First-principles data

Compound & Space group & Case & Method & Remark & Result \\
\hline
MoRh$_2$Cu & I4/mmm & - & PBEsol & - & E$_{form}$ -0.13 eV per atom \\
MgZnBi & - & neutral v$_\text{Zn}$ in a sheet, relative to the pure elements, supercell of 24 atoms & r2SCAN & - & formation energy E$_f$ -0.33 eV \\
TiCuAl$_2$ & P1 & neutral Cu$_\text{Al}$ (next to 9 Al and 3 Cu), relative to the pure elements, supercell of 36 atoms & HSE06 & doubtful: it includes the strain energy of another functional's geometry & formation energy E$_f$ 0.32 eV \\
monoclinic Ga$_2$O$_3$ & - & Fe$_\text{Ga}$ (6-fold site), on 1 of 16 sublattice sites & r2SCAN & - & net spin magnetisation per cell 5 μB; maximum local spin moment 4.047 μB \\
ordered ZrSnS$_{1.5}$Se$_{2.5}$ & P3m1 & neutral Sn$_\text{Se}$ (site 5 of 5), relative to the pure elements, supercell of 36 atoms & LDA & doubtful: it includes the strain energy of another functional's geometry & formation energy E$_f$ 3.03 eV \\
CoNi$_2$InSb & P$\bar{6}$m2 & neutral Ni$_\text{Sb}$, relative to the pure elements, supercell of 30 atoms & r2SCAN & doubtful: the cells may be in different spin or electronic states, so their differences needn't come from the stated change & formation energy E$_f$ 0.97 eV \\
Mo2RuCu & P4mm & (110) surface, 6.7 Å film & r2SCAN & - & work function 5.00 eV \\
gupeiite (Fe$_3$Si) & - & Cr$_\text{Si}$, on 1 of 8 sublattice sites & vdW-DF2 & doubtful & density of electronic states g(E) within roughly 0.4 eV on either side of the Fermi level 0.991 states/eV per atom; spin polarization near E$_F$ 8.35 %; net spin magnetisation per cell 38.84 μB; maximum local spin moment 2.526 μB \\